Task: estimate the DFT (LDA) result for a sheet of indium gallium sulfide (InGaS2) [R3m] (1-layer slab).
Answer: E_form -0.64 eV/atom

Q: What does DFT-r2SCAN give for the Pb2SnS2Se (010) surface [Cm] (d_slab = 4.3 Å)?
A: The IP is 4.84 eV.

Q: What does DFT-PBE give for the (001) surface of tetragonal Mn2As [P4/nmm] (19.0 Å film)?
A: The work function φ is 3.57 eV.

Q: What does HSE06@PBE give for the BaPCl (010) surface [Cc] (d_slab = 4.7 Å)?
A: The electron affinity (EA) is 2.17 eV.

Q: What does HSE06@PBE give for a sheet of bismuth sulfide [R-3m] (2-layer slab)?
A: The theoretical min. direct gap is 1.417 eV.
When Bi2S3 (Pnma) is measured, the smallest direct gap is 1.7 eV (electrodeposited film).

Q: What does DFT (LDA) give for O substituting for N (site 1 of 2) in Zr2TiN3 [Immm] (6.67% O)?
A: The density of electronic states g(E) within roughly 0.4 eV on either side of the Fermi level is 0.393 states/eV per atom.

Q: What does DFT (LDA) give for a substitutional Cu impurity at the Co site (site 4 of 4) in vanadium cobalt nickel silicide (VCo4Ni3Si4) [Pm] (doped with 25% copper)?
A: The density of electronic states g(E) within roughly 0.4 eV on either side of the Fermi level is 0.765 states/eV per atom, the spin polarisation near the Fermi level is -1.05 %, the net spin magnetisation per cell is 0.440 Bohr magnetons and the maximum atom-resolved spin moment is 0.153 Bohr magnetons.

Task: estimate the DFT-r2SCAN result for niobium tungsten chromium nitride (NbWCr2N2) [P4/nmm].
Answer: density of electronic states g(E) within roughly 0.4 eV on either side of the Fermi level 0.392 states/eV per atom

Q: What does DFT-PBE give for gamma-titanium aluminide [P4/mmm]?
A: The density of electronic states g(E) within roughly 0.4 eV on either side of the Fermi level is 0.887 states/eV per atom.

Task: estimate the DFT-PBE result for the (100) face of titanium vanadium oxide (TiVO4) [Cmmm] (d_slab = 12.9 Å).
Answer: theoretical band gap 0.00 eV

Q: What does EAM (force field) give for intermetallic Fe2Co [Fmmm]?
A: The volume is 11.5 Å³ per atom.

Q: What does DFT-PBEsol give for the neutral In vacancy in indium aluminum tin oxide (InAlSn2O6) [R3] (40 atoms per supercell, pure elements as reference)?
A: The E_form is 0.51 eV.

Q: What does DFT-r2SCAN give for Al6P2As3Sb [Cm]?
A: The mean separation ⟨d⟩ between aluminum and its 4 closest neighbors is 2.467 angstrom.

Q: What does rev-vdW-DF2 give for Li substituting for Cd in CdGe2SiTe5 [P3m1] (1 in 4)?
A: The density of electronic states g(E) within roughly 0.4 eV on either side of the Fermi level is 0.536 states/eV per atom.

Task: estimate the DFT-PBEsol result for a neutral Zn vacancy (site 4 of 5) in MgZn5S3Se3 [P3m1] (36-atom cell).
Answer: avg. 1NN radial relaxation around the defect (+ outward, − inward) -0.149 angstrom and maximum host-atom displacement 0.162 angstrom

Task: estimate the TPSS result for the neutral Pb vacancy in altaite (lead telluride) (calculated in a cell of 32 atoms).
Answer: net spin magnetisation per cell 0.003 Bohr magnetons and maximum atom-resolved spin moment 0.000 Bohr magnetons

Task: estimate the DFT-PBEsol result for Zn4TeSSe2 [Pm].
Answer: E_form -0.60 eV/atom

Q: What does DFT-PBE give for intermetallic CaZrGa2Pb2 [Amm2]?
A: The volume is 25.4 Å³ per atom.

Q: What does DFT-r2SCAN give for the neutral Al vacancy (5-fold site) in intermetallic SrAl4 [I4/mmm] (calculated in a cell of 25 atoms)?
A: The avg. 1NN radial relaxation around the defect (+ outward, − inward) is -0.150 angstrom and the maximum host-atom displacement is 0.154 angstrom.

Task: estimate the HSE06@PBE result for SrH4O3 [Pmc21].
Answer: theoretical maximum gap around the Fermi energy 6.247 eV and theoretical energy of the lowest unoccupied state relative to the highest occupied state 6.247 eV

Task: estimate the PBEsol+D3 result for the CuBiSCl2 (100) surface [Cmcm] (d_slab = 6.0 Å).
Answer: IP 5.88 eV

Task: estimate the DFT-PBEsol result for the (001) surface of diamond cubic Si [Fd-3m] (10.9 Å film, hydrogen-capped).
Answer: surface energy referenced to the bulk and molecular H2 0.489 J m⁻²

Task: estimate the PBE0@PBE result for the CuPt-type InAlP2 (11-20) surface (d_slab = 6.0 Å).
Answer: IP 6.24 eV

Task: estimate the PET-OMat-S (machine-learned potential) result for a substitutional Fe impurity at the Al site (site 2 of 3) in intermetallic GaAl6 [R-3m] (1 out of 24).
Answer: energy of substitution -0.21 eV